NaAuPb in Fmmm, orthorhombic by PBEsol => density of states within about 0.2 eV of the Fermi energy 0.345 states/eV per atom
CaF2-type AuIn$_{2}$ (111), film 7.7 angstroms in thickness by PBE => density of states within about 0.2 eV of the Fermi energy 0.479 states/eV per atom
CaAu$_{2}$Cd in Fm$\bar{3}$m, cubic by AM05 => density of states within about 0.2 eV of the Fermi energy 0.373 states/eV per atom, average v$_{F}$ 9.595 10⁵ m/s
BeAlB, (110) film, about 9 Å thick, with Tl for the outermost Al by PBEsol+D3 (remark: doubtful) => density of states within about 0.2 eV of the Fermi energy 0.332 states/eV per atom
Ti2Ag in I4/mmm, (110) surface, 16.1 Å film by r2SCAN => density of states within about 0.2 eV of the Fermi energy 1.095 states/eV per atom
LiB2C4 in Amm2, (010) surface, 7.9 Å film by PBEsol+D3 => density of states within about 0.2 eV of the Fermi energy 0.452 states/eV per atom
Cu5Zn in P-3m1, (10-10) surface, 6.6 Å film by BLYP (remark: doubtful) => density of states within about 0.2 eV of the Fermi energy 0.327 states/eV per atom
GaVC2 in P3m1, (11-20) surface, 8.4 Å film by revPBE => density of states within about 0.2 eV of the Fermi energy 0.369 states/eV per atom
auricupride (AuCu$_{3}$), (111) face, film 6.5 angstroms in thickness by revPBE (remark: doubtful: the k-mesh, or the interpolation on it, may be too coarse) => density of states within about 0.2 eV of the Fermi energy 0.501 states/eV per atom
tetrataenite (NiFe), (110) face, film 8.7 angstroms in thickness by LDA => density of states within about 0.2 eV of the Fermi energy 1.007 states/eV per atom, DOS spin polarization near E$_{F}$ -41.06 %, maximum spin magnetic moment on a single atom 2.810 Bohr magnetons
ZrSi (zirconium monosilicide) in P6$_{3}$/mmc, hexagonal by RPBE (remark: doubtful) => density of states within about 0.2 eV of the Fermi energy 0.352 states/eV per atom
Cu$_{2}$InAl$_{3}$ (110) in Fmm2, orthorhombic, film 6.5 angstroms in thickness by PBEsol (remark: doubtful) => density of states within about 0.2 eV of the Fermi energy 0.305 states/eV per atom
Rh (rhodium), (311) face, film 11.4 angstroms in thickness by PBEsol => density of states within about 0.2 eV of the Fermi energy 1.553 states/eV per atom
TaN in P-62m, (10-10) surface, 6.0 Å film by PW91 => density of states within about 0.2 eV of the Fermi energy 0.524 states/eV per atom
NiCu$_{2}$Al (11$\bar{2}$0) in R$\bar{3}$m, rhombohedral, film 5.2 angstroms in thickness by r2SCAN => density of states within about 0.2 eV of the Fermi energy 0.718 states/eV per atom
MnP-type ruthenium monophosphide (100), film 5.5 angstroms in thickness by PBEsol => density of states within about 0.2 eV of the Fermi energy 1.091 states/eV per atom
rutile tungsten dioxide (001), film 9.3 angstroms in thickness by LDA => density of states within about 0.2 eV of the Fermi energy 0.310 states/eV per atom
Ni$_{2}$Cu$_{3}$ (001) in C2/m, monoclinic, film 12.0 angstroms in thickness by PBE (remark: doubtful) => density of states within about 0.2 eV of the Fermi energy 0.940 states/eV per atom
AgCuAl3 in P3m1, (11-20) surface, 8.4 Å film by PBE (remark: doubtful) => density of states within about 0.2 eV of the Fermi energy 0.259 states/eV per atom
Ti2SeS in P-6m2, (11-20) surface, 9.8 Å film by vdW-DF-cx => density of states within about 0.2 eV of the Fermi energy 0.794 states/eV per atom
rock-salt ZrN in Fm-3m, (001) surface, 9.1 Å film by WC => density of states within about 0.2 eV of the Fermi energy 0.432 states/eV per atom
tetragonal tungsten disilicide (101) in I4/mmm, tetragonal, film 8.9 angstroms in thickness by PBEsol => density of states within about 0.2 eV of the Fermi energy 0.442 states/eV per atom
HfNi$_{2}$Sb (10$\bar{1}$0) in P6$_{3}$/mmc, hexagonal, film 11.0 angstroms in thickness by RPBE => density of states within about 0.2 eV of the Fermi energy 0.650 states/eV per atom
AuCu3-type ScIn$_{3}$ (111), film 7.7 angstroms in thickness by LDA (remark: doubtful) => density of states within about 0.2 eV of the Fermi energy 0.687 states/eV per atom
Pd$_{2}$SiGe (001) in P2$_{1}$, monoclinic, film 16.1 angstroms in thickness by PBE => density of states within about 0.2 eV of the Fermi energy 0.349 states/eV per atom
YNi2Si2 in I4/mmm, (100) surface, 5.9 Å film by r2SCAN => density of states within about 0.2 eV of the Fermi energy 0.558 states/eV per atom
L10 FePt in P4/mmm, (110) surface, 7.6 Å film by WC => density of states within about 0.2 eV of the Fermi energy 1.064 states/eV per atom, maximum spin magnetic moment on a single atom 3.166 Bohr magnetons
B2 AlNi (110) in Pm$\bar{3}$m, cubic, film 10.2 angstroms in thickness by r2SCAN => density of states within about 0.2 eV of the Fermi energy 0.473 states/eV per atom
mitrofanovite Pt$_{3}$Te$_{4}$ (10$\bar{1}$1), film 10.4 angstroms in thickness by PBE => density of states within about 0.2 eV of the Fermi energy 0.525 states/eV per atom
Ba$_{3}$Al$_{2}$Si$_{2}$ (100) in Immm, orthorhombic, film 6.4 angstroms in thickness by PBEsol => density of states within about 0.2 eV of the Fermi energy 0.634 states/eV per atom
TaMo (100) in Cmmm, orthorhombic, film 8.0 angstroms in thickness by PBE => density of states within about 0.2 eV of the Fermi energy 1.103 states/eV per atom
SrCaN (110) in P2/m, monoclinic, film 6.3 angstroms in thickness by PBEsol => density of states within about 0.2 eV of the Fermi energy 0.422 states/eV per atom